Cs2HgMnCl6 [I4/mmm]
functional: HSE
E_f: -1.58 eV per atom

anti-CdI2-type Ti2O [P-3m1]
functional: r²SCAN
E_f: -1.98 eV per atom

Zr3Nb2Sn2Si [I4/m]
functional: r²SCAN
E_f: -0.57 eV per atom

LiBa2Sr2AlMo2O12 [I41/amd]
functional: r²SCAN
E_f: -2.86 eV per atom